Calculated properties

At the PBE0 level, Cu(OH)F (space group Pna21, no. 33) shows a calculated energy band gap of 4.87 eV.